Calculations on a Zn atom (bonded to 5 O at 2.01 to 2.24 Å) in amorphous Ga-Zn-O with Ga:Zn = 1:5 (defect-free, quenched sample 3) with r2SCAN (remark: such values missed their lab check; a learned potential made the glass) yield a ⁶⁷Zn quadrupole coupling C_Q (eQV_zz/h) of 9.0 MHz and an asymmetry parameter η of the electric field gradient tensor of 0.82.

Calculations on an O atom (in CHMnO2; bonded to C; accepting an H bond from O) of the adsorbed product of the step O-Mn(EtCp)* + HCOOH → O-Mn(O2CH)* + EtCpH (earlier: Mn(EtCp)2 binds at O-H and loses EtCp as EtCpH) on α-cristobalite SiO2(101) with 4.9 single silanols per nm² (coverage 0.61 per nm²) with PBEsol ΔSCF on r2SCAN+rVV10 geometries (remark: not checked against measurements; the product may have lower forms) yield a ΔBE(O 1s) vs. O bonded to C in HCOOH(g) of -1.19 eV.

Calculations on the N primary knock-on atom (PKA) in boron nitride (BN) (space group F-43m, No. 216) (bonded to 4 B, 184-atom cell at 0 K, kicked along [0.17 -1 0.01], 48° from pointing at a bonded neighbour, on a line that passes 0.6 Å from the N atom 3.6 Å ahead, one trajectory after a recoil of 29.7 eV) with r2SCAN molecular dynamics yield a kinetic energy of the primary knock-on atom at 26.17 fs of 0.29 eV, a kinetic energy of the primary knock-on atom at 40.4 fs of 0.58 eV, a kinetic energy of the primary knock-on atom at 58.54 fs of 0.28 eV, a kinetic energy of the primary knock-on atom at 88.59 fs of 0.12 eV and a kinetic energy of the primary knock-on atom at 130.35 fs of 0.31 eV.

Calculations on Pd at the Zr position in zirconium(III) nitride (ZrN) (space group Fm-3m, No. 225) with RPBE on r2SCAN geometries (remark: not checked against measurements) yield a dissolution energy of Pd with elemental bulk Pd and Zr as reference states of 4.16 eV.